When Zn$_3$Ag$_2$Sc$_3$ [#189] is calculated with HSE12s, the calculated VBM–CBM gap is 0.00 eV.